First-principles data

r²SCAN predicts that Li4Ru (I4/mmm) has a highest magnetic moment on any atom of 1.03 Bohr magnetons, a magnetic polarization J of 0.00 T, an abs(P(E$_{F}$)) of 0.0 % and an energy advantage of parallel spin alignment over the best alternative arrangement of -33 meV per magnetic atom.